Ga4TeSe2S in P3m1, neutral native S interstitial, 32-atom cell; HSE06@PBE; calculated widest DOS gap near the Fermi level E_F: 1.066 eV; calculated energy of the lowest unoccupied state relative to the highest occupied state: 1.066 eV
PdNiSi4 in R-3m, (11-20) surface, 7.9 Å film; rev-vdW-DF2; work function Φ: 4.8 eV
SiO2, thin (0001)-oriented layer, about 7 Å thick, with Se for the outermost O; PBEsol+D3(BJ); EA: 4.2 eV
AgCuAl in P3m1, neutral Al vacancy, 27-atom cell; optB88-vdW (remark: doubtful: the k-mesh, or the interpolation on it, may be too coarse); near-Fermi-level density of states (DOS, window half-width ≈ 0.4 eV): 0.344 states/eV per atom
Al5InAs5P in Cm; DFT-PBEsol (remark: doubtful: it includes the strain energy of another functional's geometry); E_f: -0.4 eV/atom
phenacite-type Ge3N4, Si incorporated on the Ge sublattice, 1 in 12; DFT-PBEsol; a-axis length: 8.011 Å; unit-cell parameter c: 3.068 Å; ⟨d_NN⟩ (dopant site, 4-fold coordination): 1.751 Å; relative variation of the volume per atom: -1.347 %
tetragonal SnO, nanosheet, 3 layers; DFT (LDA); VBM depth below vacuum: 4.5 eV [lab value: SnO (P4/nmm): ionisation energy = 4.65 eV (film, p-type, measured in air, photoelectron spectroscopy in air)]
HfTaNbC3 in P3m1; WC; near-Fermi-level density of states (DOS, window half-width ≈ 0.4 eV): 0.291 states/eV per atom
HfS2, nanosheet; HSE03; EA: 5.0 eV
RhAsI in P3m1, Ge incorporated on the As sublattice, 1 in 9; PBE+D3(BJ); substitutional energy: 0.2 eV
2H-Au, substitutional Pt impurity, 1 in 36; DFT-PBE; a-axis length: 2.914 Å; unit-cell parameter c: 4.867 Å; ⟨d_NN⟩ (dopant site, 12-fold coordination): 2.917 Å; relative variation of the volume per atom: -0.443 %
LiAg2Ga in Fm-3m, (110) surface, 6.8 Å film; DFT-PBEsol (remark: doubtful: it includes the strain energy of another functional's geometry); specific surface energy: 1.0 J/m^2